ωB97X-D3(BJ) predicts that gaseous Si(NMe2)2(OEt)⁻ (singlet, anion of: bis(dimethylamido)(ethoxo)silicon) has a shortest Si–N bond length (central atom to ligand) of 1.799 Å, a longest centre–ligand distance r_max(Si–N) of 1.830 Å, a distance between Si and O of 1.753 Å, a nitrogen–silicon–nitrogen angle of 97 °, a smallest N–Si–O bond angle of 93 ° and a max. bond angle N-Si-O of 103 °.

DFT (r2SCAN) predicts that Si3N4 [P63/m] (β-Si3N4-type structure, in compression along [10-10], other stresses relaxed) has a minimum Si–N distance at maximum stress among atoms that are neighbors in the unstrained crystal of 1.68 Å and a max. Si-N interatomic distance at max. stress (zero-strain neighbor list) of 1.75 Å.